BaZn₂Ga₆ (P4/mmm); HSE06 hybrid DFT (remark: doubtful); density of states within about 0.4 eV of the Fermi energy 0.307 states/eV per atom
RuCo5Ni4 (Pm); DFT (PBEsol); density of states within about 0.4 eV of the Fermi energy 1.141 states/eV per atom; spin polarization near the Fermi level -33.54 %; maximum spin magnetic moment on a single atom 1.813 μ_B